- BaSi₇N₁₀ (space group Pc, #7), N monovacancy, site 2a: 0.22 0.16 0.34: r²SCAN with HSE06 band edges (remark: further charges may be stable) transition level ε(0/1-) measured from the VBM 3.84 eV, transition level ε(0/1-) measured down from the CBM 1.43 eV, transition level ε(1-/2-) measured from the VBM 4.85 eV, transition level ε(1-/2-) measured down from the CBM 0.42 eV, transition level ε(2-/3-) measured from the VBM 4.88 eV, transition level ε(2-/3-) measured down from the CBM 0.39 eV
- holmium digallide (space group P6/mmm, #191), (0001) slab, Ho termination above 2 Ga and, on the other side, 2 Ga termination above Ho: DFT (r2SCAN) mean specific surface energy 1.64 J m-2, mean direction-averaged surface stress (tensile positive) -1.8 N/m
- zincblende boron monophosphide, Ge incorporated on the B sublattice: hybrid DFT (HSE06) (remark: further charges may be stable) transition level ε(1+/0) measured from the VBM 1.91 eV, transition level ε(1+/0) measured down from the CBM 0.06 eV
- Y₂Ni₃RhGa₄ (space group P4̄m2, #115), (1 1 2) slab, NiGa termination above Y₂NiRhGa₂: DFT (r2SCAN) γ_surf 1.41 J m-2
- zircon-type hafnium orthosilicate, pair made of N incorporated on the O sublattice and an O monovacancy: hybrid DFT (HSE06) metastable transition level ε(4+/3+) measured from the VBM 0.41 eV, metastable transition level ε(4+/3+) measured down from the CBM 6.83 eV, metastable transition level ε(1+/0) measured from the VBM 4.00 eV, metastable transition level ε(1+/0) measured down from the CBM 3.24 eV, metastable transition level ε(0/1-) measured from the VBM 3.52 eV, metastable transition level ε(0/1-) measured down from the CBM 3.72 eV
- CaScS₂F (space group P4/nmm, #129), (0 0 1) slab, S termination above Sc, from the bulk band edges: DFT (r2SCAN) ionization potential (IP) 5.54 eV
- BaYFe₂O₅ (space group P4/mmm, #123), (1 0 2) slab, half a plane of O termination above O and O, from the bulk band edges: r²SCAN+U electron affinity (EA) 3.09 eV
- HfCo₆Ge₆ (space group P6/mmm, #191), (101̄0) slab, HfCo₂Ge₂ termination above 2 Ge: DFT (r2SCAN) work function 4.50 eV